Compound  Space group  Case  Functional  Tr(κL)/3 (r2SCAN, T = 300 K) [W/m·K]  300 K lattice thermal conductivity (LTC) in the lowest-κ direction from r2SCAN Boltzmann transport calculations [W/m·K]  Lattice thermal conductivity anisotropy ratio κ_max/κ_min at 300 K (BTE, r2SCAN)  r2SCAN BTE mode-averaged phonon linewidth normalized by frequency at 300 K [%]  Relative coherence contribution to the lattice thermal conductivity at 300 K (BTE, r2SCAN) [%]
Cu2ZnSiTe2Se2  C2  temperature: 300  Boltzmann equation in r2SCAN  3.89  3.27  1.34  2.73  2.84